CuBe in #198 was studied in DFT (r2SCAN), where its B0 equals 148 GPa.

Within DFT (r2SCAN), GaIrO₃ in #148 is found to have a B0 of 239 GPa.

Within DFT (r2SCAN), Cd₃Be₁₂PoTe₁₄ in #44 is found to have a B0 of 54 GPa.

KTa₁₁B₄Bi₂ in #47 was studied in DFT (r2SCAN), where its B0 equals 134 GPa.

Within r2SCAN+rVV10, Mg₁₄SnTe₁₆ in #44 is found to have a B0 of 34 GPa.

Within DFT (r2SCAN), Zn₃(BO₃)₂ in #58 is found to have a B0 of 156 GPa.

LaTeI in Pnma was studied in r2SCAN+rVV10, where its B0 equals 35 GPa.

NiAl₂O₄ in #1 was studied in r2SCAN+U, where its B0 equals 220 GPa.